With optB88-vdW, we obtain for Pb2TiMoO6 (space group Fm-3m) (remark: doubtful) a net magnetic moment μ of 0.05 μ_B/atom.
With DFT-PBE, we obtain for CoPdSi₂ (space group Pmm2, no. 25) (on the lattice of CoNiSi2) a net magnetic moment μ of 0.07 μ_B/atom.
With DFT-r2SCAN, we obtain for Cr₃Na₄O₈V (space group C2/m, no. 12) a net magnetic moment μ of 0.06 μ_B/atom.
With DFT-r2SCAN, we obtain for Ag₂As₂EuK (space group P3̄m1, no. 164) a net magnetic moment μ of 1.05 μ_B/atom.